rev-vdW-DF2 gives formation of cyclo[C(CC)CCH(O)CHCHCH]* and H* from cyclo[C(CC)CHCH(O)CHCHCH]* on the Mo(111) facet (remark: not checked against measurements) a reaction energy with each species adsorbed separately of -0.34 eV. r2SCAN+rVV10 predicts that the etch step *RuO2 + *F → RuO2F(g) (the Ru is an adatom, and takes F from the terrace) on Ru(0001) at a terrace loading of 4.0 F/nm² (1.01 nm² supercell) (remark: not checked against measurements; a structure isn't fully relaxed) has a ΔEr for forming the adsorbed products, before they desorb of 0.35 eV.